DFT results

Q: What does PET-MAD-S 1.6 (machine-learned potential) give for Ti4TaMo3C6 in P1?
A: The shear modulus (Hill average) is 108.4 GPa, the Young's modulus (Hill average) is 272.8 GPa, the highest zone-centre vibration of the computed cell is 664.4 cm⁻¹, the energy of mixing from Ti2Ta2C3 and Ti2Mo2C3 in the C2/m structure is 0.293 meV/atom, the Poisson's ratio (Hill average) is 0.259 and the longitudinal speed of sound in a polycrystal is 6.683 km/s.

Q: What does PET-OMat-S (machine-learned potential) give for Fe₃CoB₄ in Cm?
A: The shear modulus (Hill average) is 129.1 GPa, the Young's modulus (Hill average) is 331.2 GPa, the highest zone-centre vibration of the computed cell is 715.5 cm⁻¹, the Poisson's ratio (Hill average) is 0.282, the longitudinal speed of sound in a polycrystal is 7.761 km/s and the transverse speed of sound in a polycrystal is 4.273 km/s.

Q: What does PET-MAD-S 1.6 (machine-learned potential) give for MgZrRhIn in F4̄3m?
A: The shear modulus (Hill average) is 39.84 GPa, the Young's modulus (Hill average) is 107.3 GPa, the elastic constant C11 is 142.1 GPa, the elastic constant C12 is 103.1 GPa, the elastic constant C44 is 63.99 GPa and the Poisson's ratio (Hill average) is 0.346.

Q: What does PET-MAD-S 1.6+D3(BJ) (machine-learned potential) give for CuInSnTe2Se2 in P1?
A: The shear modulus (Hill average) is 17.66 GPa, the Young's modulus (Hill average) is 45.02 GPa, the highest zone-centre vibration of the computed cell is 216.7 cm⁻¹, the energy of mixing from CuInSnTe4 and CuInSnSe4 in the I-4 structure is 6.117 meV/atom, the Poisson's ratio (Hill average) is 0.275 and the longitudinal speed of sound in a polycrystal is 3.138 km/s.

Q: What does PET-MAD-S 1.6+D3(BJ) (machine-learned potential) give for Zn₅HgS₆ in P1?
A: The shear modulus (Hill average) is 37.45 GPa, the Young's modulus (Hill average) is 97.44 GPa, the highest zone-centre vibration of the computed cell is 368.5 cm⁻¹, the Poisson's ratio (Hill average) is 0.301, the longitudinal speed of sound in a polycrystal is 4.914 km/s and the transverse speed of sound in a polycrystal is 2.623 km/s.

Task: estimate the PET-OMat-S (machine-learned potential) result for HfMo2N3 in P6322.
Answer: shear modulus (Hill average) 162.4 GPa, Young's modulus (Hill average) 411.8 GPa, elastic constant C11 427.6 GPa, elastic constant C12 188.9 GPa, elastic constant C13 209.7 GPa and elastic constant C33 642.1 GPa

Q: What does MACE-MPA-0 (machine-learned potential) give for Ca2LuSbO6 in R-3?
A: The shear modulus (Hill average) is 75.50 GPa, the Young's modulus (Hill average) is 190.2 GPa, the elastic constant C11 is 257.6 GPa, the elastic constant C12 is 99.47 GPa, the elastic constant C13 is 71.90 GPa and the elastic constant C33 is 200.6 GPa.

Task: estimate the PET-OMat-S (machine-learned potential) result for Li₂AgMnCl₆ in P1.
Answer: shear modulus (Hill average) 8.83 GPa, Young's modulus (Hill average) 22.91 GPa and Poisson's ratio (Hill average) 0.297

Q: What does DFT (PBEsol) give for Sc₂AgAuSn₂S₈ in Imm2?
A: The shear modulus (Hill average) is 23.14 GPa, the Young's modulus (Hill average) is 63.18 GPa, the highest zone-centre vibration of the computed cell is 361.9 cm⁻¹, the energy of mixing from ScAgSnS4 and ScAuSnS4 in the Imma structure is -0.382 meV/atom, the Poisson's ratio (Hill average) is 0.365 and the longitudinal speed of sound in a polycrystal is 4.717 km/s.

Task: estimate the DFT (r2SCAN) result for CdHg6SeTe6 in Imm2.
Answer: shear modulus (Hill average) 13.84 GPa, Young's modulus (Hill average) 37.35 GPa, Poisson's ratio (Hill average) 0.349, longitudinal speed of sound in a polycrystal 2.834 km/s, transverse speed of sound in a polycrystal 1.365 km/s and elastic Debye temperature 140.3 K

Q: What does PET-MAD-S 1.6 (machine-learned potential) give for Ga₂Al₁₀As₇PSb₄ in Cm?
A: The shear modulus (Hill average) is 34.91 GPa, the Young's modulus (Hill average) is 88.17 GPa, the highest zone-centre vibration of the computed cell is 415.6 cm⁻¹, the energy of mixing from GaAl5As4Sb2 and GaAl5P4Sb2 in the P3m1 structure is 4.700 meV/atom, the Poisson's ratio (Hill average) is 0.263 and the Vickers hardness (empirical estimate) is 5.271 GPa.

Q: What does MACE-MPA-0 (machine-learned potential) give for EuAgCuGe₂ in F222?
A: The shear modulus (Hill average) is 31.59 GPa, the Young's modulus (Hill average) is 82.09 GPa, the Poisson's ratio (Hill average) is 0.299, the longitudinal speed of sound in a polycrystal is 3.758 km/s, the transverse speed of sound in a polycrystal is 2.011 km/s and the elastic Debye temperature is 246.7 K.